First-principles data

## BaCuNiGa [R3m, rhombohedral]
r²SCAN results
theoretical density: 6.239 g/cm3
mean nearest-neighbour distance: 2.612 angstrom
cell parameter a: 4.218 angstrom
c-axis lattice parameter: 17.06 angstrom
avg. NN distance at the Cu site (6 neighbors): 2.457 angstrom

## β-copper mercury iodide [I-42m, tetragonal], uniaxial ε_[001] = +3%, ε⊥ = 0
HSE results
mean nearest-neighbour distance: 2.683 angstrom
distance from iodine to the closest atom in its first coordination shell: 2.656 angstrom
distance from iodine to the furthest atom in its first coordination sphere: 2.847 angstrom

## niobium tetrafluoride [I4/mmm, tetragonal], +1% axial strain in the [100] direction
r2SCAN+rVV10 results
computed bandgap energy: 0.00 eV

## ordered Cd0.2Zn0.8Se [R3m, rhombohedral], -1.5% (0001) biaxial strain
HSE results
cell parameter a: 4.025 angstrom
c-axis lattice parameter: 50.84 angstrom
theoretical density: 5.370 g/cm3
mean nearest-neighbour distance: 2.475 angstrom
distance from cadmium to the closest atom in its first coordination shell: 2.587 angstrom
distance from cadmium to the furthest atom in its first coordination sphere: 2.639 angstrom